Nb2Si in P-62m
functional: PET-OMAD-S (machine-learned potential)
formation energy: -0.58 eV per atom

BaCdCuAs2 in I-4m2
functional: PET-OMAD-S (machine-learned potential)
formation energy: -0.49 eV per atom

Sn7C in Pmm2
functional: HSE06
formation energy: 0.41 eV per atom

NbW5Ta2 in I4/mmm
functional: HSE06
formation energy: -0.08 eV per atom

Y2Zn2Te in P-6m2
functional: optPBE-vdW
formation energy: -0.81 eV per atom

CdZn5S4Te2 in P3m1
functional: r²SCAN+SOC
remark: doubtful: it includes the strain energy of another functional's geometry
formation energy: -0.74 eV per atom

CdAlGeN3 in P21
functional: PBEsol
formation energy: -0.54 eV per atom

BiSbTe3 in Pmn21
functional: SevenNet-0+D3(BJ) (machine-learned potential)
formation energy: -0.14 eV per atom

TiOs2Si in Fm-3m
functional: rSCAN
formation energy: -0.72 eV per atom

Mg7Se6Te in R3m
functional: HSE06
formation energy: -1.35 eV per atom

Nb4GeC2Sb in P-6m2
functional: optB88-vdW
formation energy: -0.52 eV per atom

La2Co2O3S2 in I4/mmm
functional: WC
remark: not the ground state; doubtful: it includes the strain energy of another functional's geometry
formation energy: -2.03 eV per atom

NiCu3Ga2 in P-3m1
functional: MS2
remark: doubtful: it includes the strain energy of another functional's geometry
formation energy: 0.03 eV per atom

Pb2AlNbO6 in Pmm2
functional: r²SCAN
formation energy: -2.40 eV per atom

KGaTe2 in I-42d
functional: r²SCAN+SOC
formation energy: -0.81 eV per atom

AuNiP in P4/nmm
functional: HSE06
remark: doubtful: it includes the strain energy of another functional's geometry
formation energy: -0.04 eV per atom

Ca2PdGe in Amm2
functional: PBEsol
formation energy: -0.66 eV per atom

CdGa2O4 in P-42m
functional: LDA
remark: doubtful: it includes the strain energy of another functional's geometry
formation energy: -1.84 eV per atom
lab value: CdGa2O4 (Fd-3m): formation enthalpy -324.1 kcal/mol (298 K)

ordered Cd0.2Mg0.8S0.4Se0.6 in Imm2
functional: r²SCAN
formation energy: -1.40 eV per atom

CaRhSn5 in P4/mmm
functional: OFR2
formation energy: -0.34 eV per atom

Hf2Nb3N4 in P-3m1
functional: vdW-DF-cx
remark: doubtful: it includes the strain energy of another functional's geometry
formation energy: -1.66 eV per atom

RbKNaP in P63mc
functional: HSE06
formation energy: -0.28 eV per atom

Zn3ScS4 in Cmmm
functional: PET-OMat-S (machine-learned potential)
formation energy: -0.83 eV per atom

Ag2TeI4 in I4/m
functional: r²SCAN
formation energy: -0.34 eV per atom

ZnY3C in Pm-3m
functional: r²SCAN
formation energy: -0.38 eV per atom

Ti3VC2As2 in P3m1
functional: r²SCAN
formation energy: -0.96 eV per atom

Rh3In in I4/mmm
functional: r²SCAN
formation energy: -0.21 eV per atom

HfSn2Se4Te2 in C2/m
functional: LDA
remark: doubtful: it includes the strain energy of another functional's geometry
formation energy: -0.50 eV per atom

YNbO4 in Cmmm
functional: r²SCAN
formation energy: -3.35 eV per atom

Sr2BiNbO6 in C2/m
functional: PBEsol
formation energy: -2.54 eV per atom

BaMg2P2O8 in P-3
functional: r²SCAN
formation energy: -2.94 eV per atom

ReIn in P6/mmm
functional: HSE06
formation energy: 0.35 eV per atom